Calculated properties

Sc5Te8 (scandium telluride) in #12, substitutional Se impurity at the Te site (site 2 of 3), on 1 of 16 sublattice sites by PET-OMAD-S (machine-learned potential) → substitution energy -0.71 eV
Au3FeCr2Hf3Si6 in #22 by r²SCAN → formation energy from the elements -0.24 eV per atom
W-Co-Pt compound WCoPt2 in #139 by MACE-MPA-0 (machine-learned potential) → cell volume per atom 14.4 Å³/atom
Ir-Co-Ru compound Ir12CoRu2 in #87 by PBEsol+DMFT → highest long-lived on-site d-electron moment in the paramagnetic (PM) phase 0.520 μB, largest instantaneous d-electron local moment 1.582 μB, quasiparticle mass enhancement 1.157